Computed values

- Co substituting for Ni at the Σ5 (210)[001] symmetric tilt grain boundary in fluorite NiSi2, areal solute density 1/1.30 nm⁻²: RPBE (remark: not checked against measurements) ΔE_seg for the lowest-energy segregation site, bulk NiSi2 substitutional reference (negative = attractive) 0.06 eV
- Sb substituting for Si at the metastable form of the coincidence interface of Si-terminated NiSi2(111) with N-terminated TiN(111), 1 solute per 0.88 nm², 7:12 surface unit cell match, twist angle 10.9°, TiN strain -2.8% and -2.8%: RPBE (remark: not checked against measurements; an idealized interface, with no sites tried inside the TiN; the clean interface may be only metastable) ΔE_seg for the lowest-energy segregation site, bulk NiSi2 substitutional reference (negative = attractive) -1.10 eV